Simulation summary

crystal; symmetry; method; largest site-resolved magnetic moment [μ_B]; saturation magnetization [T]; unsigned degree of spin polarisation at EF [%]; ferromagnetic stabilization energy relative to the lowest competing magnetic order [meV per magnetic atom]
cubic Sc; Fm-3m; r2SCAN+rVV10; 0.63; 0.42; 41; 7.2